DFT results

We ran r²SCAN on Ag8Sn(001) (I4/mmm) (film thickness 6.1 Å) and found that its surface energy σ is 0.93 J/m².
We ran optB88-vdW on KIrS2(11-20) (P-3m1) (film thickness 3.7 Å) (remark: doubtful: it includes the strain energy of another functional's geometry) and found that its surface energy σ is 0.85 J/m².
We ran GAM on a neutral Pt vacancy (site 3 of 3) in Pt5Pd (P4/mmm) (24-atom cell) and found that its D(E) averaged from about 0.4 eV below to about 0.4 eV above EF is 1.568 states/eV per atom.
When Heusler HfPd2Al is calculated with r²SCAN, the volume is 16.2 Å³ per atom.
When a neutral Sc vacancy in Sc2NiAg (P4/mmm) (32-atom cell) is calculated with r²SCAN, the average displacement of first-nearest-neighbor atoms away from the defect site is -0.061 angstrom and the largest displacement magnitude among host-lattice atoms is 1.213 angstrom.
When the neutral V_Rb defect in RbSnCl3 (R-3) (supercell size: 30 atoms) is calculated with LDA, the M_tot per cell is 0.989 μB and the largest atomic spin magnetic moment is 0.174 μB.
When Ir2Zn2B(100) (P4/mbm) (film thickness 5.7 Å) is calculated with PET-OMat-S (machine-learned potential), the surface energy σ is 2.01 J/m².
We ran r²SCAN on Al (I4/mmm) and found that its D(E) averaged from about 0.4 eV below to about 0.4 eV above EF is 0.363 states/eV per atom.
When Y2Pd6B(0001) (R-3m) (film thickness 4.6 Å) is calculated with HSE06 (remark: doubtful: it includes the strain energy of another functional's geometry), the surface energy σ is 1.24 J/m².
We ran GGA-PBEsol on Sc3RhGaAl2Sn2 (Amm2) and found that its D(E) averaged from about 0.4 eV below to about 0.4 eV above EF is 0.380 states/eV per atom, its Voigt–Reuss–Hill shear modulus is 58.70 GPa, its VRH Young's modulus is 145.7 GPa, its max. Γ phonon freq. (computed cell) is 349.6 cm^-1, its Poisson's ratio νH in the Hill approximation is 0.241 and its polycrystalline longitudinal sound velocity is 5.439 km/s.
When NbW8 (I4/mmm) is calculated with SCAN+rVV10, the computed band gap Eg is 0.00 eV.
When Y2ScGa9 (P4/mmm) is calculated with r²SCAN, the D(E) averaged from about 0.4 eV below to about 0.4 eV above EF is 0.362 states/eV per atom.
When VSn3Se8 (P-3m1) is calculated with r²SCAN+D3(BJ), the D_calc is 5.851 g/cm³, the average nearest-neighbor distance ⟨dNN⟩ is 2.617 angstrom, the unit-cell parameter a is 7.609 angstrom, the cell parameter along the c axis is 5.880 angstrom, the average bond length from Sn to its 6 closest atoms is 2.706 angstrom and the average bond length from V to its 6 closest atoms is 2.556 angstrom.
We ran MACE-MPA-0 (machine-learned potential) on the neutral V_Y defect in YInSe2 (R3m) (28-atom supercell, referenced to the pure elements) and found that its formation energy is 4.09 eV.
We ran SOGGA11 on the neutral V_Mg defect (site 3 of 3) in Ba2Mg4GaSn3 (P-4m2) (30-atom supercell, referenced to the pure elements) (remark: doubtful: it includes the strain energy of another functional's geometry) and found that its formation energy is 1.03 eV.
When the (100) surface of Ru2Ir3Co2 (C2/m) (13.0 Å film) is calculated with GGA-PBEsol, the WF is 4.94 eV.
When the (100) surface of VAlO3 (P21/m) (19.6 Å film) is calculated with r²SCAN+D3(BJ) (remark: not the ground state), the electron affinity χ is 4.14 eV.
When a sheet of LaBr2 (R3m) (2 layers) is calculated with vdW-DF-C09, the D(E) averaged from about 0.2 eV below to about 0.2 eV above EF is 1.419 states/eV per atom.
When the Bi_Te defect (site 2 of 4) in ordered Mo0.25W0.75Te2 (Imm2) (x_Bi = 6.25%) is calculated with LDA, the computed widest band gap in the vicinity of the Fermi level is 0.545 eV and the computed energy of the lowest unoccupied state relative to the highest occupied state is 0.000 eV.
When Mg2Zr2Zn (I4/mmm) is calculated with PET-OMat-S (machine-learned potential), the Voigt–Reuss–Hill shear modulus is 27.35 GPa, the VRH Young's modulus is 71.81 GPa, the elastic stiffness coefficient c11 is 88.70 GPa, the elastic stiffness coefficient c12 is 56.56 GPa, the elastic stiffness coefficient c13 is 55.82 GPa and the elastic stiffness coefficient c33 is 68.37 GPa.
When a two-dimensional (2D) nanosheet of CrS2 (R3m) (2-layer) is calculated with HISS, the valence band maximum below the vacuum level is 6.48 eV.
We ran AM05 on Pd7SnP2(110) (Fmmm) (film thickness 5.9 Å) and found that its D(E) averaged from about 0.2 eV below to about 0.2 eV above EF is 0.460 states/eV per atom.
When Cd substituting for Mg in Ca2MgCu2 (P-3m1) (1 in 6) is calculated with GGA-PBEsol, the substitutional energy is -0.06 eV.
When Ni2Sn (P63/mmc) is calculated with MACE-MPA-0 (machine-learned potential) (remark: without LO-TO splitting), the maximum zone-center phonon frequency (no LO-TO splitting) is 236 cm^-1.